First-principles data

Compound  Symmetry  System  Functional  Remark  Result
titanium silicide Ti₃Si  Pm-3n  point defect Hf_Ti, 1 in 24  r2SCAN  -  unit-cell parameter a 5.003 Å; ⟨d⟩ from the doped site to its 14 NNs 2.943 Å; change in cell volume per atom 1.063 %
La₄SbTe₇  P-4m2  -  r2SCAN  -  unit-cell parameter a 4.526 Å; unit-cell edge length c 18.83 Å
NbW4Mo2  Fmm2  -  r2SCAN  -  unit-cell parameter a 3.176 Å; cell parameter along the b axis 4.497 Å; unit-cell edge length c 31.52 Å; density 15.05 g/cm^3; average nearest-neighbor distance 2.732 Å; shortest nearest-neighbor distance 2.721 Å
KCuCl2  -  (11-20) film, about 10 Å thick (on the ordered crystal's own axes)  PBEsol  -  unit-cell parameter a 7.500 Å; cell parameter along the b axis 8.379 Å; average nearest-neighbor distance 2.318 Å; thickness excluding van der Waals radii 7.354 Å
Mg2Cd4Zn2PTe7  R3m  middle pair  r2SCAN  -  unit-cell parameter a 8.874 Å; unit-cell edge length c 44.60 Å; shortest P–P distance 6.098 Å
intermetallic Ba₂Au₅Ag₅  Pmmm  -  r2SCAN  -  unit-cell parameter a 4.582 Å; cell parameter along the b axis 5.741 Å; unit-cell edge length c 10.24 Å
FeCo6P4  P-6m2  -  PBEsol  not the ground state  unit-cell parameter a 6.456 Å; unit-cell edge length c 3.256 Å
vanadium molybdenum silicide V₂MoSi  P4₂/mmc  point defect Hf_V, 1 in 16  r2SCAN  -  unit-cell parameter a 4.740 Å; unit-cell edge length c 4.865 Å; ⟨d⟩ from the doped site to its 14 NNs 2.830 Å; change in cell volume per atom 1.831 %
ThBrCl  P2₁/m  -  r2SCAN+D3(BJ)  -  unit-cell parameter a 6.285 Å; cell parameter along the b axis 3.635 Å; unit-cell edge length c 7.354 Å
Ba₂TbSbO₆  Fm-3m  point defect Gd_Tb, 1 in 4  PBEsol  -  unit-cell parameter a 8.434 Å; ⟨d⟩ from the doped site to its 6 NNs 2.229 Å; change in cell volume per atom 0.265 %
Fe3ZnAl4  P4/mmm  Ga substituting for Zn, 1 in 4  r2SCAN  doubtful  unit-cell parameter a 4.038 Å; unit-cell edge length c 6.314 Å; ⟨d⟩ from the doped site to its 14 NNs 2.803 Å; change in cell volume per atom 0.474 %
gallium lead aluminum nitride Ga₁₄PbAl₁₀N₂₅  P1  -  HSE06  -  unit-cell parameter a 7.753 Å; cell parameter along the b axis 9.496 Å; unit-cell edge length c 9.508 Å